With DFT-PBEsol, we obtain for Ge5SSe3SnTe2 (Cm, monoclinic) a median photon energy of the optical transitions of 1.683 eV and an E_mix (ref. SnGe5Se3Te3 and SnGe5Se3S3, both Cm) of 8.208 meV/atom.